First-principles data

- tetragonal CaAgGaAl$_{2}$ (space group I4mm, tetragonal): GGA-PBEsol lowest q = 0 optical phonon frequency ν$_{opt}$ (minus sign if imaginary) 106.8 cm⁻¹, phonon-limited basal-plane resistivity at 300 K 11.75 μΩ cm, e-ph resistivity at 300 K (I ∥ c) 14.94 μΩ cm, electron-phonon coupling strength λ 0.322, electron MFP at 300 K 11.90 nm
- Pb2Sn2SeTe3 (space group R3m): PBEsol0 theoretical bandgap energy 1.01 eV